CdCl₂ (cadmium dichloride) [R3̄m], at p = 6 GPa; PET-MAD-S 1.6+D3(BJ) (machine-learned potential); average κ_L at 300 K 4.279 W m⁻¹ K⁻¹; lattice thermal conductivity κ_⊥ (normal to c) at 300 K 4.532 W m⁻¹ K⁻¹; lattice thermal conductivity in the c direction at 300 K 3.773 W m⁻¹ K⁻¹; average lattice thermal conductivity of the isotopically pure crystal at 300 K 4.328 W m⁻¹ K⁻¹
2H-LiNbS2 [P63/mmc], -1.5% uniaxial strain along [0001]; PET-MAD-S 1.6 (machine-learned potential); average κ_L at 300 K 16.02 W m⁻¹ K⁻¹; lattice thermal conductivity κ_⊥ (normal to c) at 300 K 21.81 W m⁻¹ K⁻¹; lattice thermal conductivity in the c direction at 300 K 4.450 W m⁻¹ K⁻¹; average lattice thermal conductivity of the isotopically pure crystal at 300 K 16.30 W m⁻¹ K⁻¹
Ca₂PI [R3̄m]; PET-OMat-S (machine-learned potential); average κ_L at 300 K 2.332 W m⁻¹ K⁻¹; lattice thermal conductivity κ_⊥ (normal to c) at 300 K 2.745 W m⁻¹ K⁻¹; lattice thermal conductivity in the c direction at 300 K 1.504 W m⁻¹ K⁻¹; average lattice thermal conductivity of the isotopically pure crystal at 300 K 2.342 W m⁻¹ K⁻¹
AlBN₂ [R3m]; PET-OMAD-S (machine-learned potential); average κ_L at 300 K 35.32 W m⁻¹ K⁻¹; lattice thermal conductivity κ_⊥ (normal to c) at 300 K 32.12 W m⁻¹ K⁻¹; lattice thermal conductivity in the c direction at 300 K 41.70 W m⁻¹ K⁻¹; average lattice thermal conductivity of the isotopically pure crystal at 300 K 35.75 W m⁻¹ K⁻¹